First-principles data

Q: What does r2SCAN+rVV10 give for NH2 adsorbed on Si(100)-(2×1), with one NH2 and one H on each dimer, and every NH2 on the same side of the row (0.85 intact molecules per nm²) (remark: at best metastable, as a reacted form is lower in r2SCAN+rVV10; a bond of the surface opens)?
A: The vacuum-level change caused by the adsorbate is -0.32 eV and the magnitude of the net Hirshfeld spin moment on the adsorbate is 0.03 Bohr magnetons.

Q: What does r2SCAN+rVV10 give for amorphous SiO₂ bearing 4.1 OH per nm², with adsorbed Si₂Cl₆ (0.69 intact molecules per nm²) (remark: one small patch, and a learned potential made the glass; the surface is metastable, as it has a lower form)?
A: The vacuum-level change caused by the adsorbate is -0.04 eV.